| Formula | Space group | Method | Volume [Å³ per atom] |
|---|---|---|---|
| CaCu4Al8 intermetallic | I4/mmm | DFT-r2SCAN | 15 |
| BaZnGa intermetallic | P-1 | DFT-r2SCAN | 29 |
| K3Ti2NbO8 (potassium titanium niobium oxide) | P-3m1 | DFT-r2SCAN | 15 |
| Sr3Al2TaO9 (strontium aluminum tantalum oxide) | P-3m1 | DFT-r2SCAN | 12 |
| Ag3NiCl6 (silver nickel chloride) | R-3 | r2SCAN+U | 22 |
| Ac2CoScO6 (actinium cobalt scandium oxide) | C2/m | r2SCAN+U | 13 |
| Ba8Pt3Cu intermetallic | R-3m | r2SCAN+rVV10 | 45 |
| CaY5Al4 intermetallic | P4/mmm | DFT-r2SCAN | 26 |
| KSn2VCl8 (potassium tin vanadium chloride) | P-1 | r2SCAN+U+rVV10 | 27 |
| CuZnGa intermetallic | Pnma | DFT-r2SCAN | 15 |
| Zr4C2TeSe | P-6m2 | DFT-r2SCAN | 17 |
| ScTiAl intermetallic | P6_3/mmc | DFT-r2SCAN | 19 |
| Na4PbF6 | Cmcm | DFT-r2SCAN | 13 |
| BaInSn2Br8 | P2/m | r2SCAN+rVV10 | 36 |
| Ra2LaWO6 (radium lanthanum tungsten oxide) | R-3m | r2SCAN+U | 17 |
| MgPd5 intermetallic | Cmmm | DFT-r2SCAN | 15 |